Computed values

* [As(C4H4O6)(OH)] in water, trigonal pyramidal, singlet, ligand bound by 1 alcohol O and 1 carboxyl O, protonated at alcohol O and carboxyl O; ligand, in any protonation state: L-tartrate: ωB97M-V/SMD//B3LYP-D4 with no outer waters IAO charge on As 1.43 e, intrinsic atomic orbital charge on the L-tartrate ligand -0.98 e, partial charge on the hydroxide ligand from intrinsic atomic orbital analysis -0.45 e, q_IAO(most positive H) 0.435 e